Simulation summary

Task: estimate the r2SCAN meta-GGA result for the (100) facet of Ga<sub>2</sub>InN<sub>5</sub>Sc<sub>2</sub> [C2/m, #12] (slab thickness = 10.4 Å).
Answer: VBM depth below vacuum 4.98 eV

Q: What does GGA-PBEsol give for a neutral vacant As site (next to 4 Al) in Al<sub>5</sub>As<sub>4</sub>Ga<sub>3</sub>P<sub>4</sub> [R3m, #160] (48-atom simulation cell) (remark: doubtful: the moment doesn't fit the electron count, so bands are partly filled on this k-mesh)?
A: The theoretical occupied-unoccupied gap is 0.000 eV.